Simulation summary

With r2SCAN meta-GGA, we obtain for PtPdSi4 (space group #43) a mean separation ⟨d⟩ between palladium and its 8 closest neighbors of 2.552 Å.
With r2SCAN meta-GGA, we obtain for PdNi2Co2Si10 (space group #44) a mean separation ⟨d⟩ between palladium and its 8 closest neighbors of 2.446 Å.
Calculations on Sn8AuPd (space group #13) with r2SCAN meta-GGA yield a mean separation ⟨d⟩ between palladium and its 8 closest neighbors of 2.812 Å.
With r2SCAN meta-GGA, we obtain for Al4PtPd5Ca2 (space group #65) a mean separation ⟨d⟩ between palladium and its 8 closest neighbors of 2.669 Å.